Simulation summary

PBEsol run on lithium barium phosphide LiBaP (space group P6₃/mmc) finished: mean atomic volume = 24.7 Å³ per atom
PET-OMat-S (machine-learned potential) run on Sc2HfZrRh12 (space group I4/mmm) finished: bulk modulus B0 = 203 GPa
PBEsol run on MgV2O4 (space group I41/amd), Nb substituting for Mg, 1 in 4 (remark: not the ground state) finished: spin polarisation near the Fermi level = 57.74 %, net spin magnetization integrated over the cell = 15.81 μ_B, largest atomic spin magnetic moment = 1.587 μ_B
PBEsol run on MgO₄SiZn (space group Pmc2₁), substitutional Li impurity at the Mg site, 1-in-4 replacement finished: ΔE_sub = 2.77 eV